Computed values

* initially bare (-111)-oriented monoclinic HfO2 with 0.8 × 10¹⁴ S atoms/cm² incorporated in place of O, 1.31 nm² slab cell: r2SCAN+rVV10 (remark: from a provisional projection) bond-averaged S-Hf ICOHP for added S atoms with Hf coordination number 3 -3.72 eV, mean ICOBI per S–Hf bond, added S with 3 Hf neighbors 0.64